[PET-OMAD-S (machine-learned potential)] Sr2NH (Fd-3m): volume per atom = 19.1 Å^3/atom